First-principles data

Within HISS, substitutional N on an O site with added H near the amorphous Al2O3/amorphous InGaZn4O7 interface (2.2 Å into the amorphous InGaZn4O7 from interface 1) (remark: one site in one model; a metastable level in HSE06; the glass itself may hold the carrier; the passivant doesn't stay bonded at the defect; its depth differs with its charge; the same calculation in HSE06 missed its lab check) is found to have a trap energy ET − EV for the +2/+1 transition, with respect to the a-InGaZn4O7 valence band of 0.91 eV.